Simulation summary

| Formula | Symmetry | Case | Method | Remark | Result |
|---|---|---|---|---|---|
| zinc-blende Si$_{0.5}$Ge$_{0.5}$ | - | $\mathrm{B_{i}}$, an ordered alloy, charge 0, spin 1/2, about Cs symmetry, nucleus: B with 2 Si at 1.95 to 1.96 Å and 1 Ge at 1.98 Å, part of the defect, 1.98 Å from the atom with the most spin | r2SCAN on HSE06 geometries | this charge is never the stable one; rough, as it's sensitive to the k-mesh; in a test radical the isotropic part was over 25% off the all-electron value | isotropic component of the boron-11 hyperfine interaction 5.12 MHz; dipolar hyperfine coupling T of ¹¹B (A∥ = a$_{iso}$ + 2T) 1.66 MHz |
| tetragonal SrTiO3 | I4/mcm | vacancy of O next to a vacancy of Sr, charge 0, on the O site with 2 Ti at 1.96 Å and 4 Sr at 2.67 to 2.85 Å, atom: Sr with 11 O at 2.60 to 2.92 Å, 2.8 Å from the defect | r2SCAN ΔSCF | such values missed their lab check, which had only other elements | ΔE$_B$(Sr 3d) relative to the perfect crystal -0.09 eV; initial-state contribution to the Sr 3d core-level shift relative to the perfect crystal -0.09 eV; final-state contribution to the Sr 3d core-level shift relative to the perfect crystal 0.00 eV |
| a-In–Ga–Zn–O with cation ratio In:Ga:Zn = 2:3:1 | - | Ga atom (neighbours O at 1.87, 1.89, 1.92 and 2.00 Å; H at 1.68 Å; nearest metal Ga at 2.94 Å; 1.68 Å from the defect) at an O vacancy holding two H (charge +2; as one H on metal and a hydroxyl; the missing O was bonded to 1 In and 2 Ga; nearest metals Ga at 2.0 Å, In at 2.0 Å, Ga at 2.5 Å, Zn at 3.5 Å and Ga at 3.5 Å) | r2SCAN ΔSCF | not checked against measurements; a learned potential made the glass; without the cell's charged background, about 0.2 eV higher per unit of positive charge | Ga 2p chemical shift in binding energy, referenced to the average of all Ga sites in the defect-free film -0.15 eV |
| ferroelectric LiNbO$_3$ | R3c | $\mathrm{H_{O}}$ | DFT (r2SCAN) | - | Bader charge on H for defect charge state q = +3 0.61 e; Bader charge on H for defect charge state q = +1 -0.61 e |